Within r²SCAN, a RhTe contact to ZnO(0001) is found to have an interface energy of 0.96 J/m².